Calculated properties

the first transition state in the aqueous oxidation of the Ga-P bond of Ga(OH)2(H2O)-PH2 (a cluster model of GaP) by H2O2, 6 further explicit waters, etchant at 1 mol/L, multistep oxidation; at this point: Ga-O forms by B3LYP-D4/C-PCM -> Ga-P distance (bond to the leaving group) 2.327 Å, magnitude of the imaginary frequency 73 cm-1, Ga-O distance (forming bond) 2.658 Å, angle between the forming bond and the bond to the leaving group 79 degrees
homogeneous gas-phase protolytic reaction between Al(CH$_3$)$_2$Cl and CH$_3$SH producing Al(CH$_3$S)(CH$_3$)$_2$ and HCl by collision-limit rate theory on r²SCAN-D4//ωB97X-D3(BJ) (remark: the same calculation in ωB97M-V missed its lab check on rates; no saddle was found, and the real rate may be far lower) -> log10 of an upper bound on the rate constant in cm³ molecule⁻¹ s⁻¹ (100 °C, high-pressure limit) -18.9, log10 of an upper bound on the rate constant in cm³ molecule⁻¹ s⁻¹ (200 °C, high-pressure limit) -17.1, log10 of an upper bound on the rate constant in cm³ molecule⁻¹ s⁻¹ (300 °C, high-pressure limit) -15.9, log10 of an upper bound on the rate constant in cm³ molecule⁻¹ s⁻¹ (400 °C, high-pressure limit) -15.0